Computed values

## bare NiAl (110) substrate, surface Ni atom (bonded to 6 Al and 4 Ni, and to N of the adsorbate; 0.2 Å below the adsorbate-free surface's top heavy atom) beside intact adsorbed Co(CO)3(NO), 1.08 nm⁻² coverage
RPBE ΔSCF on r2SCAN+rVV10 geometries results
remark: its lab check passed, but had no case like this
Fermi-referenced Ni 2p3/2 XPS binding energy calibrated to a single measured peak: 853.03 eV
binding energy offset of the nickel 2p3/2 photoemission peak from the substrate's own peak: 0.16 eV

## bare NiSi(010), in the setting Pnma, whose b is the shortest axis, surface Ni atom (bonded to 4 Si, and to 2 C of the adsorbate; 0.2 Å above the adsorbate-free surface's top heavy atom) beside intact adsorbed CoCp(CO)2, coverage 0.89 per nm²
PBEsol ΔSCF on r2SCAN+rVV10 geometries results
remark: its lab check passed, but had no case like this; the thin slab distorts; the surface is metastable, as it has a lower form; partly dissociated, with a bond stretched by over 18%; its calibration, in a metal, may not carry over; a bond of the surface opens
Fermi-referenced Ni 2p3/2 XPS binding energy calibrated to a single measured peak: 853.06 eV